First-principles data

We ran r²SCAN on Na2O2 (sodium peroxide) (I41/acd) and found that its elastic shear modulus is 24 GPa and its E-modulus is 63 GPa.